We ran PBE+D3(BJ) on ordered AgGaS₀.₅Se₁.₅ in P3m1, No. 156 and found that its density is 5.372 g/cm³, its mean distance to the nearest neighbour is 2.485 Å, its lattice constant a is 3.862 Å, its lattice constant c is 14.94 Å and its mean distance from the Ag site to its 4 nearest neighbours is 2.502 Å. When Al₄O₅ in Cmcm, No. 63 (cell parameters taken from Fe₄O₅) is calculated with GGA-PBE, the mean distance to the nearest neighbour is 1.897 Å and the mean distance from the Al site to its first shell of neighbours is 2.073 Å.